BaTiO3 [Amm2] was studied in mTASK (remark: doubtful), where its harmonic mean of the directional hole effective masses equals 1.444 m_0. Within AM05+U, ordered MgZr0.5Ti0.5O3 [P4/mmm, No. 123] (remark: doubtful) is found to have a harmonic mean of the directional hole effective masses of 1.663 m_0. Within PBEsol, La5AgS8 [I-4] (-0.8% biaxial strain in the (100) plane) (remark: doubtful) is found to have a harmonic mean of the directional hole effective masses of 1.096 m_0. alpha-AgGaO2 (under uniaxial strain of +1.6% in the [0001] direction, other dimensions fixed) was studied in LDA (remark: doubtful), where its harmonic mean of the directional hole effective masses equals 0.622 m_0. Within PBEsol, ordered CdS0.2Se0.2Te0.6 [Cm, No. 8] is found to have a harmonic mean of the directional hole effective masses of 0.402 m_0. ordered Na0.8Li0.2I [R-3m, No. 166] was studied in r²SCAN, where its harmonic mean of the directional hole effective masses equals 0.874 m_0. Within LDA (VWN), MgCd3SeTe3 [P3m1] is found to have a harmonic mean of the directional hole effective masses of 0.177 m_0. Within WC, PbSn4O9 [C2, No. 5] is found to have a harmonic mean of the directional hole effective masses of 1.457 m_0. MgYNO [Pca21] (on the lattice of MgLaNO) was studied in OFR2 (remark: doubtful), where its harmonic mean of the directional hole effective masses equals 0.809 m_0. Within r²SCAN, Sn2Pb3STe4 [C2/m, No. 12] is found to have a harmonic mean of the directional hole effective masses of 0.093 m_0. TiW2O8 [P-3m1, No. 164] was studied in r2SCAN+rVV10 (remark: doubtful), where its harmonic mean of the directional hole effective masses equals 3.734 m_0. Ga5P3As2 [C2] (-3% biaxial strain in the (010) plane, other dimensions held) was studied in rSCAN, where its harmonic mean of the directional hole effective masses equals 0.211 m_0.